Q: What does RPBE-D3(0) on r2SCAN+rVV10 geometries give for free-standing graphene with a divacancy and a single Si atom (remark: barely checked against measurements; bonds of the sheet break open)?
A: The ΔE<sub>trap</sub> at the deepest site (relative to a pristine-sheet adatom, negative if trapped) is -6.48 eV.

Task: estimate the RPBE-D3(0) on r2SCAN+rVV10 geometries result for one C atom on free-standing monolayer h-BN with a divacancy (remark: r2SCAN+rVV10 missed the one such barrier measured; the top is a crossing of two spin states, not a saddle; partly strain, at r2SCAN+rVV10's lattice constant).
Answer: energy at the highest point of the path through the sheet, relative to an adatom on the pristine sheet -6.94 eV